Computed values

Crystal & Case & Theory & Ni-O distance (bond that the reaction breaks) [Å] & Ni-O Mayer bond order (bond that the reaction breaks) & Al-H distance (bond that the reaction breaks) [Å] & Al-H Mayer bond order (bond that the reaction breaks) & Ni-H distance (bond that the reaction forms) [Å] & Ni-H Mayer bond order (bond that the reaction forms) \\
\hline
an intermediate of the gas-phase ligand exchange Ni(acac)2 + AlH(CH3)2 → NiH(acac) + Al(acac)(CH3)2 & triplet, with both the old and the new bonds; acac: acetylacetonate & ωB97X-D3(BJ) & 2.03 & 0.63 & 1.71 & 0.56 & 1.73 & 0.42 \\